We ran r2SCAN ΔSCF on r2SCAN+rVV10 geometries on a surface Ru atom (bonded to 9 Ru, and to Si of the adsorbate; 1.2 Å below the adsorbate-free surface's top heavy atom) beside reacted SiMeCl3 (split into CH3ClSi (on O and Ru) and 2 × Cl (on Ru)) on Ru(0001) with a quarter monolayer of atomic oxygen adsorbed at hcp hollows in a (2×2) arrangement (coverage 0.99 × 10¹⁴ cm⁻²) (remark: its lab check passed, but had no case like this; other products may be lower) and found that its BE(Ru 3d5/2) relative to the Fermi edge with single-line experimental calibration is 279.67 eV, its EB(Ru 3d5/2) − EB(substrate Ru 3d5/2) is -0.33 eV, its Ru 3d5/2 CLS in the initial-state approximation, relative to the substrate peak is -0.42 eV and its screening component of the substrate-referenced ruthenium 3d5/2 binding-energy shift is 0.09 eV.